Simulation summary

Compound	Symmetry	System	Method	Remark	Result
Pb-doped InGaZnO4 (R3m, 25% of In sites substituted, 3.1×10²¹ cm⁻³)	-	Ga/Zn layer-ordered crystal, periodic neutral dopants, pristine r2SCAN cell, no SOC	HSE06 on r2SCAN geometries	not checked against measurements; its carriers are neither clearly free nor bound; the conduction band edge is ill-defined	shift on doping of the lowest level into which the conduction band edge splits (majority spin) -1.710 eV; spectral weight of the lowest level into which the conduction band edge splits (majority spin) 55 %; shift on doping of the second-lowest level into which the conduction band edge splits (majority spin) 1.080 eV; spectral weight of the second-lowest level into which the conduction band edge splits (majority spin) 44 %
theta-Al2O3	C2/m, #12	pair made of a fluorine dopant on an oxygen site and a nitrogen dopant on an oxygen site, charge -1, spin 1/2, on the O site with 3 Al at a mean 1.83 Å and the O site with 4 Al at a mean 1.93 Å, about C1 symmetry, nucleus: F with 2 Al at 1.82 to 1.89 Å, part of the defect, 1.82 Å from the atom with the most spin	r2SCAN on HSE06 geometries	this charge is never the stable one; in a test radical the isotropic part was over 25% off the all-electron value	isotropic ¹⁹F hyperfine coupling a 962 MHz; axial ¹⁹F hyperfine coupling b (A∥ = a + 2b) 51.8 MHz
C1 N4 Si2	Aea2, #41	interstitial phosphorus atom	r²SCAN	the spin is unsure; a lower state may be missing	unpaired electrons (charge +3) 0.0; unpaired electrons (charge +2) 1; unpaired electrons (charge +1) 0.0; unpaired electrons (charge 0) 1; unpaired electrons (charge -1) 0.0; unpaired electrons (charge -2) 1
zinc-blende ZnS(110) with 1 ML of H2S (one per surface Zn), one-third dissociated into SH and H	-	band of the S-H stretch of hydrogen-bonded SH2 bonded to Zn (the higher in wavenumber of 2 such; one mode per cell) at the reacting site before the step S-H* + HfCl4 → S-HfCl3* + HCl, in-plane cell area of 1.2 nm²	r2SCAN+rVV10	-	mean length of the stretching bonds 1.374 Å; Cartesian force constant between the bond's two atoms (along the bond) 18.7 eV/Å²; hydrogen-bond length from H to S 2.26 Å
clean Pt(111) surface	-	Cl atom (in Cl3Si; bonded to Si; one of 3 alike) of the adsorbed product of the step SiCl4 → SiCl3* + Cl*, coverage 0.94 × 10¹⁴ cm⁻²	RPBE ΔSCF on r2SCAN+rVV10 geometries	its lab check passed, but had no case like this; the program warned about the relaxation's electronic state; the product may have lower forms	core-level Cl 2p3/2 binding energy (from the Fermi level, calibrated to one measured line) 198.71 eV
(01-12) surface of InF3	-	reaction In(NMe3)* + 3 F* → In vacancy + InF3(NMe3)(g) at a top In atom (originally bonded to 6 F), surface area of 1.17 nm² per cell	RPBE//r2SCAN+rVV10	not checked against measurements; a state may be metastable	desorption energy of the etch product 2.38 eV
a shorted capacitor of polar (Pca21) Hf0.5Zr0.5O2 (001) between Mo(110) electrodes	-	8 cation planes thick, ordered alloy, bcc Mo strained to fit the film, abrupt single-domain model, polarization counted from cubic fluorite, with Nb in place of the metal of the electrode's first plane at its top interface, polarized toward the top interface	PBEsol on r2SCAN+rVV10 geometries	not checked against measurements	shift of the top interface's electron barrier from the unmodified interface's -0.26 eV
NiSi2(s) formation via Ni(PF3)4(g) + 2 SiH3N(CH3)2(g) → NiSi2(s) + 2 HN(CH3)2(g) + 4 PF3(g) + 2 H2(g)	-	-	r2SCAN+rVV10//rev-vdW-DF2	this method missed its lab check, putting depositions too far uphill	electronic reaction energy 1.73 eV; reaction free energy with each gas at 1 bar (200 °C) -1.79 eV; reaction free energy with each gas at 1 bar (300 °C) -2.47 eV; reaction free energy with each gas at 1 bar (400 °C) -3.15 eV
a-InGaZnO (In:Ga:Zn = 3:1:1)	-	metal atom (of those within 4 Å) whose 1s level changes most at an O vacancy (charge +2)	HSE06 ΔSCF on r2SCAN geometries	not checked against measurements; a learned potential made the glass; some sites include a lasting rearrangement of the glass	scatter (1σ) of the core-level Zn 2p binding-energy shift (over 8 sites where that is Zn) 0.29 eV
CH2 adsorbed on Ru(0001) precovered with 1.3 cod per nm²	-	1.59 nm² cell, cod: 1,5-cyclooctadiene	rev-vdW-DF2	-	shortest bond from adsorbate C to surface Ru 2.07 Å; shortest bond from adsorbate H to surface Ru 1.81 Å; longest C-H bond length within the adsorbate 1.22 Å
thermal ALD process for TiSi2 with a TiF4 dose, then a SiH2I2 dose, on Si/Ti-terminated C54-TiSi2(131) (cell axes a < b < c)	-	doses: 10 Pa for 2 s then 100 Pa for 10 s, with 5 s purges	a mean-field microkinetic model on RPBE//rev-vdW-DF2 (worse than guessing on published processes)	this model missed its lab check; some by-products' volatility is assumed; self-limited growth	net Si growth per cycle (400 °C) 2.3 atoms/nm²; net Ti growth per cycle (400 °C) 1.1 atoms/nm²
AlH3Cl* → AlH3* + Cl* on Al/Ru-terminated RuAl(110)	-	-	RPBE//rev-vdW-DF2	the saddle is mainly another motion than the bond's breaking	activation barrier from the adsorbed reactant 0.17 eV